Calculated properties

- InAl$_3$Sb$_3$As (space group P3m1), +2% equibiaxial strain in (11$\bar{2}$0): r2SCAN strain energy 8.139 meV/atom, ⟨σ$_∥$⟩ (tension positive) 2.172 GPa
- Pb$_3$Be$_3$S$_2$Se$_4$ (space group Cm), -0.75% uniaxial strain parallel to [010]: PET-OMAD-S (machine-learned potential) strain energy 0.288 meV/atom, uniaxial tensile stress (negative in compression) -0.487 GPa
- p-chloranil (C$_6$Cl$_4$O$_2$), +1.5% equibiaxial strain in (001): r2SCAN+D3(BJ) strain energy 0.318 meV/atom, ⟨σ$_∥$⟩ (tension positive) 0.198 GPa
- InSbF$_6$ (space group C2/m), +1.5% uniaxial strain parallel to [100]: PET-MAD-S 1.6 (machine-learned potential) strain energy 0.233 meV/atom, uniaxial tensile stress (negative in compression) 0.288 GPa
- FeCuC$_5$N$_6$O (space group I4mm), +1.6% equibiaxial strain in (110): MACE-MPA-0 (machine-learned potential) strain energy 1.605 meV/atom, ⟨σ$_∥$⟩ (tension positive) 0.760 GPa
- Cs$_4$Ca$_2$Cl$_4$IBr$_3$ (space group Amm2), +0.5% uniaxial strain parallel to [010]: PBEsol strain energy 0.061 meV/atom, uniaxial tensile stress (negative in compression) 0.141 GPa
- AgInGa$_5$ (space group P4/mmm), (110) plane strained biaxially by +2.4%, remaining dimensions unchanged: PET-OMat-S (machine-learned potential) (remark: doubtful: it relaxed to a cell whose proportions differ from the given one's by over 8%) strain energy 6.615 meV/atom, ⟨σ$_∥$⟩ (tension positive) 1.913 GPa
- RbMg$_4$Sb$_3$ (space group P4/mmm), -1% uniaxial strain parallel to [001]: SevenNet-0 (machine-learned potential) strain energy 0.211 meV/atom, uniaxial tensile stress (negative in compression) -0.211 GPa
- CaK2Se2 (space group P-3m1), +1.6% biaxial strain in the (10-10) plane: LDA strain energy 1.907 meV/atom, ⟨σ$_∥$⟩ (tension positive) 0.640 GPa
- CsRbH$_2$ (space group P4/mmm), -1.2% equibiaxial strain in (110): PET-MAD-S 1.6 (machine-learned potential) strain energy 0.836 meV/atom, ⟨σ$_∥$⟩ (tension positive) -0.447 GPa
- In$_5$AlAs$_4$Sb$_2$ (space group Pmm2), applied [010]–[100] shear of +3.6%: r2SCAN strain energy 2.278 meV/atom, shear stress τ 0.686 GPa
- Ga$_3$Al$_5$PAs$_7$ (space group Pm), -1.6% uniaxial strain parallel to [001]: GFN1-xTB (tight binding) strain energy 1.711 meV/atom, uniaxial tensile stress (negative in compression) -1.534 GPa
- TiIn$_2$AlO$_6$ (space group R3), +2% equibiaxial strain in (0001): MACE-MPA-0 (machine-learned potential) strain energy 8.655 meV/atom, ⟨σ$_∥$⟩ (tension positive) 6.066 GPa
- enstatite (MgSiO$_3$), applied [010]–[001] shear of +1.5%: PBEsol strain energy 0.561 meV/atom, shear stress τ 1.147 GPa
- LaBiS (space group P4/nmm), (001) plane strained biaxially by -2.4%, remaining dimensions unchanged: PET-OMat-S (machine-learned potential) strain energy 19.91 meV/atom, ⟨σ$_∥$⟩ (tension positive) -4.990 GPa
- orthorhombic SrZrO$_3$ (space group Pnma), uniaxially strained by +2.4% along [100], zero transverse strain: r2SCAN strain energy 6.598 meV/atom, uniaxial tensile stress (negative in compression) 6.243 GPa